DFT results

Compound, Space group, System, Functional, Remark, Result
monoclinic gallia, -, "gallium-site beryllium neighboring oxygen-site chlorine, charge 0, on the Ga site with 4 O at 1.84 to 1.87 Å and the O site with 3 Ga at 1.84 to 1.94 Å, atom: Cl with 1 Be at 2.21 Å, 2 Ga at 2.35 Å and 2 O at 2.86 to 2.87 Å, part of the defect", r2SCAN ΔSCF, "such values missed their lab check, which had only other elements", core-level Cl 2p binding-energy shift (relative to Cl on O's site at charge +1) -0.86 eV; initial-state part of the Cl 2p shift (relative to Cl on O's site at charge +1) -0.90 eV; final-state (screening) part of the Cl 2p shift (relative to Cl on O's site at charge +1) 0.04 eV
monoclinic zirconium oxide, No. 14, "oxygen-site carbon neighboring oxygen-site chlorine, charge +3, on the O site with 3 Zr at 2.05 to 2.16 Å, atom: Cl with 6 Zr at 2.45 to 3.30 Å and 8 O at 2.74 to 3.09 Å, part of the defect", HSE06 ΔSCF on r2SCAN geometries, "such values missed their lab check, which had only other elements", core-level Cl 2p binding-energy shift (relative to Cl on O's site at charge +1) 0.41 eV